Computed values

compound, space group, case, method, remark, effective mass of electrons [m_0]
PbZrO3, "Amm2, no. 38", -, PBEsol, -, 0.34
Y3Sc2InN6, "P3m1, no. 156", -, PBEsol, -, 0.29
Li2TeO3, "Cmm2, no. 35", -, revTPSS, -, 0.85
GeSi13, "R3m, no. 160", (0001) in-plane biaxial strain of -2%, GFN1-xTB (tight binding), doubtful: the gap is so narrow that the bands may be inverted, 0.33
ZrSn3S8, R-3m, -0.8% uniaxial strain along [0001], WC, -, 0.30
SrLaGaO4, "I4mm, no. 107", uniaxial strain ∥ [110]: -1%, PBEsol, -, 0.64
Pb3HfSn2O9, "Cmmm, no. 65", -, LDA, doubtful, 0.29
Sr2CP2Cl2, "C2/m, no. 12", (001) in-plane biaxial strain of -2%, GLLB-SC, doubtful, 3.05